Simulation summary

Compound	Space group	Case	Method	Remark	Result	observed
MgCdSe2	P3m1	(11-20) surface, 6.4 Å film	PBEsol	-	surface energy 0.41 J/m2	-
Bi2MnTe4	-	neutral Bi-on-Te antisite (next to 3 Mn) in a sheet, biaxial strain ε∥ = +0.8%, cell size 28 atoms	PBEsol	-	net spin moment of the cell 19 μB; largest spin moment on one atom 4.053 μB	-
CuNi	P4/nmm	(001) facet, 21.1 Å slab	PBEsol	-	mean distance to the nearest neighbour 2.454 Å; distance between the film's outermost nuclei 19.31 Å; shortest distance between two atoms 2.427 Å	-
monoclinic Ga2S3	-	(010) facet, 12.6 Å slab	PBE0@PBE	-	theoretical band gap 3.83 eV	bulk Ga2S3 (Cc): band gap 3.4 eV
NiCoFe	Imm2	(010) facet, 3.5 Å slab	LDA	-	work function 5.08 eV	-
GaCuCoAs	Pmn21	(010) facet, 17.3 Å slab	RPBE	-	density of states within about 0.2 eV of the Fermi level 0.541 states/eV per atom	-
antifluorite Ir2P	-	(111) facet, 16.1 Å slab	RPBE	doubtful	density of states within about 0.2 eV of the Fermi level 0.325 states/eV per atom	-
rutile VO2	P42/mnm	(001) surface, 5.6 Å film	r2SCAN	-	work function 4.99 eV	VO2 (P21/c): work function 4.81 eV
SiGe	Cm	neutral Ge-on-Si antisite (next to 3 Ge and 1 Si), -2% biaxial strain in the (11-20) plane (cubic {110}), 32-atom supercell	GFN1-xTB (tight binding)	-	theoretical gap between filled and empty levels 0.000 eV	-
SnPbS2	Amm2	(010) facet, 10.3 Å slab	r2SCAN	-	mean distance to the nearest neighbour 2.585 Å; distance between the film's outermost nuclei 8.201 Å; shortest distance between two atoms 2.417 Å	-
BaSb2O6	P-31m	neutral vacancy on the Sb sublattice, cell size N_atoms = 27	PBEsol	-	mean outward shift of the defect site's first shell of neighbours 0.193 Å; largest shift of a host atom 0.285 Å	-
Al4Sr	I4/mmm	-	PBE	-	density of states within about 0.4 eV of the Fermi level 0.287 states/eV per atom	-
Sn3S2O4	-	sheet	r2SCAN+D3(BJ)	-	electron affinity 4.44 eV	-
NaBeAs	P63/mmc	(11-20) surface, 5.7 Å film	PBEsol	-	surface energy 0.95 J/m2	-
rock salt PbSe	Fm-3m	I on the Se site, 12.5% I doping	rev-vdW-DF2	-	lattice constant a 6.246 Å; mean distance from the doped site to its 6 nearest neighbours 3.260 Å; change in volume per atom 3.791 %	-
Li4NH	I41/a	(001) facet, 12.3 Å slab	r2SCAN	-	ionization energy 2.43 eV	-